Calculated properties

| Crystal | System | Functional | Remark | Cation sublattice layer spacing L7–L8 (L1 at the positive face of the polarization P) [Å] |
|---|---|---|---|---|
| free-standing (101) slab of polar orthorhombic (Pca21) Hf0.5Zr0.5O2 with 8 cation layers | c-axis polar, Hf and Zr planes alternating, in-plane biaxial strain of +1.5%, 1 × (OH⁻ on +P, H⁺ on −P) per 38 Å² cell | r2SCAN+rVV10 | not checked against measurements | 1.590 |